DFT results

Crystal  Symmetry  Method  ΔH$_f$ [eV atom⁻¹]
ordered Pt$_2$Ge$_{0.2}$Si$_{0.8}$  C2/m  PBEsol  -0.68